Computed values

r2SCAN-D4//ωB97X-D3(BJ) predicts that MoF(OH)(g) dissociating to MoF(g) and OH(g) (remark: not checked against measurements) has a bond dissociation energy at 0 K of 4.11 eV.